First-principles data

RPBE ΔSCF on r2SCAN+rVV10 geometries gives a surface Co atom (bonded to 9 Co, and to Ga of the adsorbate; 0.2 Å above the adsorbate-free surface's top heavy atom; one of 3 alike) beside intact adsorbed GaEt3 on bare Co(0001) (coverage 1.19 per nm²) (remark: its lab check passed, but had no case like this; at best metastable, as a reacted form is lower; about the mean of a spin-split line) a Co 2p3/2 chemical shift referenced to the substrate's own Co 2p3/2 line of -0.16 eV.